DFT results

Within DFT (LDA), Ge5Sb3 in Pm-3m, No. 221 is found to have a maximum zone-centre vibrational frequency of the computational cell of 157.6 cm^-1.
Rb2ZrBr3Cl3 in Fmm2, No. 42 was studied in DFT-PBEsol, where its maximum zone-centre vibrational frequency of the computational cell equals 312.1 cm^-1.
Within GAM, Si11Ge in C2 is found to have a maximum zone-centre vibrational frequency of the computational cell of 508.8 cm^-1.
Within PET-OMAD-S (machine-learned potential), Ti3VN2 in Imma is found to have a maximum zone-centre vibrational frequency of the computational cell of 669.3 cm^-1 and an energy relative to the composition-weighted average of Ti2N and V2N in their P42/mnm forms of 9.175 meV atom⁻¹.
Within SevenNet-0 (machine-learned potential), Be4SO3 in Imma, No. 74 is found to have a maximum zone-centre vibrational frequency of the computational cell of 875.3 cm^-1.
Within SevenNet-l3i5 (machine-learned potential), SrCa3Sn2O8 in Amm2, No. 38 is found to have a maximum zone-centre vibrational frequency of the computational cell of 776.6 cm^-1.
Within SevenNet-0 (machine-learned potential), La2LuNbO7 in Ama2, No. 40 is found to have a maximum zone-centre vibrational frequency of the computational cell of 800.7 cm^-1.
SnZn3S4 in P-43m, No. 215 was studied in PET-OMat-S (machine-learned potential), where its maximum zone-centre vibrational frequency of the computational cell equals 302.3 cm^-1.
W2S5O in C2/m, No. 12 was studied in DFT-PBEsol, where its maximum zone-centre vibrational frequency of the computational cell equals 726.9 cm^-1.
Within DFT-PBEsol, BaPbAlBiO6 in F-43m is found to have a maximum zone-centre vibrational frequency of the computational cell of 695.7 cm^-1.
Within PET-OMat-S (machine-learned potential), TiNb5CoNi5 in Imm2, No. 44 is found to have a maximum zone-centre vibrational frequency of the computational cell of 300.5 cm^-1.
Ca5Ir3S4O8 in Amm2 was studied in SevenNet-l3i5 (machine-learned potential), where its maximum zone-centre vibrational frequency of the computational cell equals 504.4 cm^-1 and its energy relative to the composition-weighted average of Ca5Ir3O12 and Ca5Ir3S12 in their P-62m forms equals 169.7 meV atom⁻¹.